r²SCAN gives Mn3BiI3 (Pm, no. 6) (remark: not the ground state; doubtful: it relaxed to a cell whose proportions differ from the given one's by over 8%) an elastic Debye temperature θD of 110.6 K.

GGA-PBEsol predicts that SrMgInZn (R3m, no. 160) has an elastic Debye temperature θD of 230.0 K.

PET-OMAD-S (machine-learned potential) predicts that InAlGa2Sb4 (Amm2) has an elastic Debye temperature θD of 235.4 K.

vdW-DF2 gives SrAg2Se2 (P-3m1, no. 164) an elastic Debye temperature θD of 169.4 K.

HSE predicts that ZrRu2Zn (P4/mmm, no. 123) has an elastic Debye temperature θD of 398.6 K.

r²SCAN predicts that B2AsSb (R3m, no. 160) has an elastic Debye temperature θD of 562.2 K.

GGA-PBEsol predicts that Ba2SrSc4O9 (R-3m, no. 166) has an elastic Debye temperature θD of 499.1 K.

GGA-PBEsol gives Ag3Al5 (P2/m, no. 10) an elastic Debye temperature θD of 338.5 K.